When the gas-phase dissociative ionization e⁻ + Ga(acac)3 → Ga(acac)2 + acac⁺ (rearranged) + 2 e⁻ (acac: acetylacetonato) is calculated with ωB97M-V//ωB97X-D3(BJ) (remark: not checked against measurements), the thermochemical threshold E_th(0 K) is 12.54 eV.